First-principles data

Compound & Symmetry & System & Method & Result \\
\hline
InNbO$_4$ & C2/m & in the GaNbO$_4$ lattice & r²SCAN & lowest optical phonon at the zone centre (negative if imaginary) -74.50 cm⁻¹; mean electronic relative permittivity 4.130; long-wavelength refractive index (mean over directions) 2.032 \\
Ta$_3$C$_2$ & R$\bar{3}$m & - & r2SCAN+rVV10 & theoretical band gap 0.0 eV \\
VPt$_2$Ag & P4/mmm & - & optPBE-vdW & density of states within about 0.2 eV of the Fermi level 0.813 states/eV per atom; mean Fermi velocity 4.235 10⁵ m/s \\
GaZn$_5$ & P$\bar{3}$m1 & - & HSE12 & theoretical band gap 0.0 eV \\
Y$_4$Ga$_2$N & I4/mmm & - & r²SCAN & phonon-limited resistivity at 300 K 80 μΩ cm \\
TaRuNiCu & Pmmm & -2.4% isotropic strain within the (001) plane & LAK & density of states within about 0.2 eV of the Fermi level 0.173 states/eV per atom; mean Fermi velocity 4.393 10⁵ m/s \\
orthorhombic tridymite (SiO$_2$) & C222$_1$ & +1% isotropic strain within the (100) plane & non-SCC DFTB (tight binding) & energy relative to the unstrained cell 0.856 meV/atom; mean in-plane stress, positive in tension 0.968 GPa \\
NiPt & R$\bar{3}$m & ε$_{biax}$ = +2.25% in the (10$\bar{1}$0) plane, all other strains zero & CHGNet 0.3.0 (machine-learned potential) & energy relative to the unstrained cell 15.91 meV/atom; mean in-plane stress, positive in tension 7.750 GPa \\
BaBi2O4 & C2/m & - & r2SCAN+D3(BJ) & lowest optical phonon at the zone centre (negative if imaginary) 36.98 cm⁻¹ \\
CaMgIn & P4/nmm & at 1 GPa & HSE & theoretical band gap 0.0 eV \\
La$_2$AgAu & R3m & - & GGA-PBEsol & resistivity times mean free path, ρλ (along c) 16.31 10⁻¹⁶ Ω m² \\
LaZr2Ir2 & I4/mmm & at 3 GPa & mBEEF & density of states within about 0.2 eV of the Fermi level 0.661 states/eV per atom \\